Calculations on threefold-coordinated Ge atom bonded to two Ge and one O, close to the HfO2/Ge(001) interface (0.4 Å into the Ge from interface 2, the lower (001) face of Ge against HfO2, total charge 0, reaction: Ge-H + H′2 → Ge-H′ + HH′) with r2SCAN+rVV10 (remark: one path at one site in one model; an end point may not be fully relaxed; not checked against measurements) yield a ΔE of the final state (reference: passivated site alone at q = 0 and free H2) of 0.44 eV. Calculations on a Ge•(Si₂Ge) dangling bond near the relaxed Si0.25Ge0.75(001)/SiO2 boundary (0.9 Å into the Si0.25Ge0.75 from interface 1, total charge 0, reaction: Ge-H + H′2 → Ge-H′ + HH′) with r2SCAN+rVV10 (remark: one path at one site in one model; the products have a lower arrangement; the same calculation in HSE06 missed its lab check) yield a ΔE of the final state (reference: passivated site alone at q = 0 and free H2) of 0.62 eV. Calculations on an As• site back-bonded to two Ga and one As, near the interface of Al2O3 grown on As-terminated GaAs(001) (1.6 Å into the GaAs from interface 2, the lower As-terminated (001) face of GaAs against Al2O3, total charge 0, reaction: As-H + H′2 → As-H′ + HH′) with r2SCAN+rVV10 (remark: one path at one site in one model; an end point may not be fully relaxed; the path dips below its end; not checked against measurements) yield a ΔE of the final state (reference: passivated site alone at q = 0 and free H2) of 0.14 eV.